Computed values

Calculations on Ti on Si's site next to a vacancy of N in β-Si3N4 in P63/m (charge -3, spin 1, on the N site with 3 Si at a mean 1.74 Å, about Cs symmetry, nucleus: N with 3 Si at 1.71 to 1.83 Å, 3.76 Å from the atom with the most spin, mean of 2 alike) with hybrid DFT (HSE06) (remark: the ground state is unsure) yield a nitrogen-14 hyperfine interaction tensor eigenvalue closest to zero of 5.07 MHz, an intermediate-magnitude principal value of the ¹⁴N hyperfine tensor of 5.09 MHz, a ¹⁴N HFC tensor principal value of greatest magnitude of 6.09 MHz and a core polarisation term of the ¹⁴N isotropic HFCC of -0.13 MHz.